With ωB97X-D3(BJ), we obtain for gaseous WCl5(NEtMe) (name: pentachloro(ethylmethylamido)tungsten) a largest Cl-W-N angle of 176 degrees. Calculations on gaseous WCl4(NH2) (name: amidotetrachlorotungsten) with ωB97X-D3(BJ) yield a largest Cl-W-N angle of 115 degrees.